DFT results

Y4AgIn (P4/mmm), (110) surface, 7.5 Å film by DFT-LDA → work function 2.76 eV
NNiSiY, (100)-cut slab, film thickness ~7 Å, plane indexed on the ordered lattice by PBEsol+DMFT → largest lasting moment of a d shell in the paramagnet 0.064 μB, largest instantaneous moment of a d shell 0.975 μB, mass enhancement of the quasiparticles 1.106
(101)-oriented Br<sub>2</sub>Cl<sub>4</sub>K<sub>2</sub>Mn surface (I4/mmm), t<sub>film</sub> = 22.6 Å by HSE → net moment 0.33 μB per atom
AgCuGaInSe<sub>4</sub> (I-4), Zn<sub>Cu</sub>, sublattice concentration 1/4 by r²SCAN → substitution energy 0.11 eV
Ti2In5 (P4/mbm), Nb substituting for Ti, 1 in 8 by r2SCAN+SOC (remark: doubtful: it includes the strain energy of another functional's geometry) → substitution energy 0.22 eV
La<sub>2</sub>LuO<sub>9</sub>Y<sub>3</sub> (P3m1), neutral V<sub>O</sub> (site 6 of 9), supercell of 45 atoms by r²SCAN → calculated widest gap near the Fermi level 2.994 eV, calculated gap between filled and empty levels 1.274 eV
Ba<sub>3</sub>BiNaO<sub>6</sub> (R-3c), N<sub>O</sub>, sublattice concentration 1/24 by DFT-LDA (remark: doubtful: it includes the strain energy of another functional's geometry) → substitution energy 4.97 eV
Hf<sub>2</sub>N<sub>6</sub>NbZr<sub>3</sub> (P4mm) by PET-OMat-S (machine-learned potential) → shear modulus (Hill average) 128.7 GPa, Young's modulus (Hill average) 330.2 GPa, elastic constant C11 429.4 GPa, elastic constant C12 224.3 GPa, elastic constant C13 120.2 GPa, elastic constant C33 500.4 GPa